## amorphous InGaZnO4, Ga atom (bonded to 4 O; to 5 O without the defect; 1.09 Å from the defect) at an O vacancy (charge 0; the missing O was bonded to 2 Ga and 1 Zn; nearest metals Ga at 1.1 Å, Zn at 2.1 Å, Ga at 2.8 Å, Ga at 3.0 Å and Ga at 3.2 Å)
HSE06 on r²SCAN geometries results
remark: such values missed their lab check; a learned potential made the glass; the sign means little, as η is near 1
⁷¹Ga C_Q: -22.4 MHz